Simulation summary

substitutional Cu on the Ta site in amorphous TaB2, arithmetic mean over sites by r²SCAN (remark: a learned potential made the glass) -> QTAIM charge of Cu 0.22 e, Bader atomic volume of Cu 10.9 Å³, magnetic moment of Cu 0.0 μB, distance between Cu and the closest atom 2.08 Å
one Cu atom on free-standing pristine monolayer h-BN, at 2% biaxial tension, where it lands by r2SCAN+rVV10 -> QTAIM charge of Cu 0.01 e, Cu magnetic moment (Hirshfeld) 0.82 μB, total magnetic moment 1 μB, shortest Cu–N interatomic distance 2.08 Å
bare Cu(111), surface Cu atom (bonded to 9 Cu, and to C of the adsorbate; 0.1 Å above the adsorbate-free surface's top heavy atom; one of 3 alike) beside reacted Fe(CO)5 (split into C4FeO4 (on Cu) and CO (on Cu)), coverage 1.14 per nm² by r2SCAN on r2SCAN+rVV10 geometries (remark: other products may be lower) -> ground-state QTAIM charge of Cu 0.10 e, Q_Bader of Cu (final state, incl. core-hole charge) 0.56 e, range of initial-state Cu 2p3/2 core-level shifts among like atoms (max − min) 0.17 eV
one Cu atom on free-standing monolayer 1H-MoS2 with a 21.8° tilt boundary of pentagons and heptagons, with Mo-Mo bonds, where it lands by r2SCAN+rVV10 -> QTAIM charge of Cu 0.26 e, Cu magnetic moment (Hirshfeld) 0.05 μB, total magnetic moment 1 μB, shortest Cu–S interatomic distance 2.17 Å, shortest Cu–Mo interatomic distance 2.56 Å
Cu interstitial in a-TaC, largest interstitial voids as initial sites, relaxed, arithmetic mean over sites by r²SCAN (remark: a learned potential made the glass) -> Bader partial charge of copper at the transition state of the lowest-activation-energy hop 0.13 e, Bader atomic volume of Cu at the saddle point of the lowest-barrier jump 12.4 Å³, magnetic moment of Cu at the easiest hop's saddle 0.0 μB, d_min(Cu–X), X = any atom, at the lowest-energy-barrier saddle point 2.01 Å
Mo (space group Im-3m), substitutional Cu on the Mo site at the maximum of the generalized stacking fault energy (GSFE) curve for 1/2[1-11] slip on the (110) plane by r²SCAN -> copper Bader net charge at the nearest site to the fault plane -0.42 e, d_min(Cu–X) at the site nearest the fault plane, X = any neighboring atom 2.673 Å, Q_Bader(Cu), far from the fault -0.36 e, nearest-neighbor distance of Cu far from the fault 2.747 Å, relaxation volume at a bulk-like site far from the fault plane -3.1 Å³
single Cu atom on suspended single-layer 1T-ZrS2 with one V_S in the top face, adsorbed state for incidence from below by r2SCAN+rVV10 -> QTAIM charge of Cu 0.39 e, shortest Cu–S interatomic distance 2.17 Å, shortest Cu–Zr interatomic distance 2.88 Å
one extra Cu atom in carbon-doped silicon oxide (SiCOH) with a 1:3 methyl-to-Si ratio, charge state +2, ground-state site in each structural model, averaged over models by r²SCAN (remark: the glass is a bond-switching model) -> QTAIM charge of Cu 1.26 e, total magnetic moment 1 μB
Ti3SiC2 (space group P63/mmc), interstitial Cu diffusion by r²SCAN -> QTAIM charge of Cu in the ground-state configuration -1.08 e, magnetic moment of Cu in the lowest-energy state 0.0 μB, ΔV_rel (ground state) 9.6 Å³, shortest Cu–Si interatomic distance in the most stable configuration 2.20 Å, shortest Cu–Ti interatomic distance in the most stable configuration 2.69 Å
Cu interstitial in a-Ni60Nb40, largest interstitial voids as initial sites, relaxed, arithmetic mean over sites by r²SCAN (remark: a learned potential made the glass) -> net Bader charge on Cu in the relaxed resting position -0.49 e, Bader volume of Cu at its equilibrium site 12.5 Å³, magnetic moment on Cu at its relaxed site 0.0 μB, nearest-neighbor distance of Cu in the relaxed structure 2.33 Å
InSb (space group F-43m), interstitial Cu at the intrinsic stacking fault on (111), charge +1 by r2SCAN (VASP) (remark: a relaxation didn't converge) -> Bader charge of Cu at the lowest-energy site in the fault 0.1 e, minimum Cu–Sb separation for the most stable site within the fault 2.677 Å, Q_Bader(Cu), far from the fault 0.1 e, distance from Cu to its nearest Sb neighbor in the bulk-like region far from the fault 2.688 Å
one Cu atom on free-standing pristine graphene, at 2% biaxial tension, adatom at its binding site by r2SCAN+rVV10 -> QTAIM charge of Cu 0.13 e, Cu magnetic moment (Hirshfeld) 0.76 μB, total magnetic moment 1 μB, shortest Cu–C interatomic distance 2.14 Å
single Cu atom on suspended single-layer 1H-MoTe2 with one V_Te in the top face, adsorbed state for incidence from below by r2SCAN+rVV10 -> QTAIM charge of Cu 0.22 e, Cu magnetic moment (Hirshfeld) 0.01 μB, total magnetic moment 1 μB, shortest Cu–Te interatomic distance 2.44 Å, shortest Cu–Mo interatomic distance 2.77 Å
Ta4N3 (space group I4/mmm), vacancy-mediated Cu diffusion, ordered alloy, substitutional on the Ta site, paired with a Ta vacancy by r²SCAN -> Bader charge on Cu at the saddle point 0.14 e, m_Cu at the TS 0.0 μB, transition-state relaxation volume -2.7 Å³, minimum Cu-N distance at the transition state 2.29 Å, minimum Cu-Ta distance at the transition state 2.62 Å
baddeleyite-type HfO2, Cu interstitial, charge +3, atom: Cu with 4 O at 1.83 Å and 2 Hf at 2.58 Å, part of the defect by r²SCAN -> Cu Bader charge q (ground state) 1.13 e
single Cu atom on suspended single-layer 1T-TiS2 with one V_S in the top face, adatom arriving from the upper side, at its relaxed position by r2SCAN+rVV10 -> QTAIM charge of Cu 0.36 e, Cu magnetic moment (Hirshfeld) 0.04 μB, total magnetic moment 3 μB, shortest Cu–S interatomic distance 2.15 Å, shortest Cu–Ti interatomic distance 2.65 Å